DFT results

## zircon-type HfSiO4, pair made of H at an interstitial site and an O-site vacancy, C1 geometry, q = -2
PBEsol at r²SCAN's lattice results
bond length H-Hf (the shortest at the defect, 96-site cell, one k-point): 1.879 Å